Task: estimate the TASK result for Hf1 Se3 Sn1 (P21/m).
Answer: mean electron mass 0.78 m_e

Task: estimate the DFT (LDA) result for Pt1 S10 Sn4 (C2/m).
Answer: mean electron mass 0.53 m_e

Q: What does WC give for Cl6 Cs1 I1 (R-3m) (remark: doubtful)?
A: The mean electron mass is 0.98 m_e.

Q: What does MS-B86bl give for Br1 F1 O1 Sn2 (Cmme)?
A: The mean electron mass is 0.33 m_e.

Q: What does DFT-r2SCAN give for Ga4 Mn3 O12 Y1 (Im-3) (remark: not the ground state; doubtful)?
A: The mean electron mass is 7.17 m_e.

Q: What does DFT-PBEsol give for ordered Mg0.5Cd0.25Hg0.25Te (P3m1)?
A: The mean electron mass is 0.07 m_e.

Q: What does DFT-r2SCAN give for C3 Ga1 Ge2 N1 Si1 (Pm)?
A: The mean electron mass is 0.36 m_e.

Task: estimate the DFT-PBEsol result for ordered AlP0.4As0.2Sb0.4 (Imm2).
Answer: mean electron mass 0.34 m_e

Task: estimate the r2SCAN+D3(BJ) result for a sheet of Pd2GeO6 (C2/m) (1 layer).
Answer: mean electron mass 1.51 m_e

Q: What does DFT (LDA) give for P1 Si1 (R3m)?
A: The mean electron mass is 0.30 m_e.

Task: estimate the DFT-PBEsol result for ordered Ga0.4Al0.6P0.2Sb0.3As0.5 (C2) (remark: doubtful: it relaxed to a cell whose proportions differ from the given one's by over 8%).
Answer: mean electron mass 0.11 m_e

As measured, HgI2 (phase not stated) has an electron mass of 0.39 m_e (along c, polaron mass, at 5 K or lower, cyclotron resonance).
Task: estimate the r2SCAN+D3(BJ) result for HgI2 (I41/amd).
Answer: mean electron mass 0.23 m_e

Q: What does r2SCAN+D3(BJ) give for Hf1 I2 Se2 (P-1)?
A: The mean electron mass is 1.51 m_e.

Q: What does DFT-PBEsol give for Sc2 Se2 Te1 (Immm)?
A: The mean electron mass is 0.41 m_e.

Q: What does DFT-r2SCAN give for MgBeSe2 (Cm) (remark: doubtful)?
A: The mean electron mass is 0.43 m_e.

Q: What does DFT-r2SCAN give for RbK3Na2As2 (P3m1)?
A: The mean electron mass is 0.14 m_e.